- Co2Al3Ni3 (space group Pm, No. 6), on the lattice of Co2Pd3Ni3: r2SCAN average distance from each atom to its closest neighbor 2.485 Å, avg. NN distance at the Al site (12 neighbors) 2.628 Å